Calculated properties

## Ta6S11Br (#143), distant pair
MACE-MPA-0 (machine-learned potential) results
remark: doubtful: it includes the strain energy of another functional's geometry
energy of the pair relative to the two isolated defects: -0.080 eV

## Mo3Al8 (#12), rhenium at the molybdenum position (12-fold site), 1 in every 9 substituted
r2SCAN results
energy of substitution: 0.72 eV

## InClBr2 (C2), neutral Cl-on-Br antisite (site 1 of 2), 32-atom cell, from the pure elements
SevenNet-0 (machine-learned potential) results
remark: doubtful: it includes the strain energy of another functional's geometry
ΔEf: -0.36 eV

## Nb2WTiC4 (#160), neutral titanium on the tungsten site, calculated in a cell of 32 atoms
HISS results
electronic DOS in a window of about ±0.4 eV centered on the Fermi energy: 0.238 states/eV per atom

## W6Ni7 (#166)
HSE06 results
electronic DOS in a window of about ±0.4 eV centered on the Fermi energy: 0.700 states/eV per atom

## TiGeO4 (#12), (100) face, 9.3 Å slab
r2SCAN results
E_vac − E_VBM: 6.43 eV

## HfTe (#187), (11-20) face, 9.2 Å slab
LDA results
work function: 3.83 eV

## distrontium copper trioxide (Sr2CuO3) (#71), zirconium at the copper position, 1 in every 5 substituted
AM05 results
electronic DOS in a window of about ±0.4 eV centered on the Fermi energy: 0.247 states/eV per atom

## Mo3VSeTe7 (#156)
PBEsol+DMFT results
max. long-lived d moment (PM state): 0.797 Bohr magnetons
max. d-shell μ_inst: 2.024 Bohr magnetons

## Sn2SbTe4 (#43)
SevenNet-0 (machine-learned potential) results
Voigt–Reuss–Hill shear modulus: 7.33 GPa
VRH Young's modulus: 19.81 GPa
highest Γ-point phonon frequency of the simulation cell: 140.9 cm^-1
VRH Poisson's ratio: 0.351
speed of sound (longitudinal, polycrystalline): 2.367 km s⁻¹
aggregate shear-wave velocity VS: 1.135 km s⁻¹

## PtSSe (Cm), sheet, 2 layers
SCAN+rVV10 results
remark: doubtful
EA: 4.74 eV

## YTi2Rh2 (#139), neutral titanium vacancy, calculated in a cell of 25 atoms
PBEsol results
electronic DOS in a window of about ±0.4 eV centered on the Fermi energy: 0.925 states/eV per atom

## Hf2ZrC2N (#164), (11-20) face, 6.5 Å slab
HSE06 results
remark: doubtful: it includes the strain energy of another functional's geometry
γ_surf: 3.47 J m-2

## Ba8Sr6Ir (R-3), K substituting for Ba (12-fold site), 1 in 16
PBEsol results
energy of substitution: 0.22 eV

## Hf3CoGa3 (#12), (100) face, 9.3 Å slab
PET-OMat-S (machine-learned potential) results
γ_surf: 1.75 J m-2

## In7AlAs8 (#119)
HSE06 results
calculated maximum gap around the Fermi energy: 0.643 eV
calculated electronic gap between occupied and empty levels: 0.643 eV

## Ca4Ir (#141), (001) face, 6.1 Å slab
r2SCAN results
mean nearest-neighbour (NN) spacing: 2.743 angstrom
height difference between the highest and lowest nuclei in the film: 4.859 angstrom
smallest interatomic separation: 2.650 angstrom

## La3PdSn3Ge2 (#189), (10-10) face, 19.8 Å slab
r2SCAN+SOC results
work function: 2.59 eV

## Cu5Ge (#65), (100) face, 3.6 Å slab
PBEsol results
remark: doubtful
electronic DOS in a window of about ±0.2 eV centered on the Fermi energy: 0.416 states/eV per atom

## LuBi3O6 (#148), yttrium at the lutetium position (site 1 of 2), 1 in every 4 substituted
HSE06 results
calculated maximum gap around the Fermi energy: 3.627 eV
calculated electronic gap between occupied and empty levels: 3.627 eV

## PdAu6Sn (#187)
r2SCAN results
electronic DOS in a window of about ±0.4 eV centered on the Fermi energy: 0.314 states/eV per atom

## vanadium(III) oxyfluoride (VOF) (#92), (001) face, 6.1 Å slab
r2SCAN results
E_vac − E_VBM: 4.15 eV

## LaRh2B2N (#139)
r2SCAN results
a: 3.901 angstrom
unit cell dimension c: 9.924 angstrom

## Ti4RhAg (#123), (110) face, 8.5 Å slab
vdW-DF3-opt2 results
electronic DOS in a window of about ±0.2 eV centered on the Fermi energy: 1.272 states/eV per atom

## Ni2Al9 (#14), zinc at the aluminum position (site 5 of 5), 1 in every 36 substituted
MS1 results
remark: doubtful: it includes the strain energy of another functional's geometry
energy of substitution: 0.25 eV

## Y2Ni2Sn (#71)
r2SCAN results
electronic DOS in a window of about ±0.2 eV centered on the Fermi energy: 0.669 states/eV per atom

## NbCo3Ni3Al (#38), tin at the aluminum position, 1 in every 4 substituted
mBEEF results
remark: doubtful: it includes the strain energy of another functional's geometry
energy of substitution: 1.29 eV

## TiNb15 (Pm-3m), neutral Nb vacancy (site 1 of 4), 32-atom cell
r2SCAN results
electronic DOS in a window of about ±0.4 eV centered on the Fermi energy: 1.255 states/eV per atom

## Nb2VS6 (P-31m)
PBEsol results
remark: doubtful: the run may have ended in a false, metastable or unconverged electronic or spin state
net magnetization: 0.00 Bohr magnetons per atom

## NbSnPtS6 (#156), aluminum at the platinum position, 1 in every 4 substituted
r2SCAN results
electronic DOS in a window of about ±0.4 eV centered on the Fermi energy: 0.413 states/eV per atom

## CsCl-type ruthenium monosilicide, hafnium at the ruthenium position, 1 in every 16 substituted
r2SCAN results
electronic DOS in a window of about ±0.4 eV centered on the Fermi energy: 0.328 states/eV per atom

## RaCa2As2 (P-3m1), (11-20) surface, 7.3 Å film
HSE06 results
E_vac − E_VBM: 3.85 eV